Computed values

Crystal; Theory; Remark; Hopping diffusion barrier in the easiest direction [eV]
a single Ta adatom on Cu(111) under 1.5% of biaxial compression; r2SCAN+rVV10; not checked against measurements; 0.031